Simulation summary

| compound | system | functional | remark | binding energy of N relative to a free N atom (positive if bound), charge state +2 before and after binding [eV] | binding energy of N relative to a free N atom (positive if bound), Fermi level at the VBM of amorphous In3GaZn2O8 [eV] | N binding energy with EF at midgap of a-In3GaZn2O8 (free-atom reference, positive = bound) [eV] |
|---|---|---|---|---|---|---|
| V_O + N near the interface of a-Al2O3 on a-In3GaZn2O8 | z = 0.6 Å into amorphous In3GaZn2O8, with z = 0 at interface 2 | HISS | one site in one model; a lower structure may be missing; includes a wider rearrangement of the stack; not checked against measurements | 2.61 | 4.59 | 3.00 |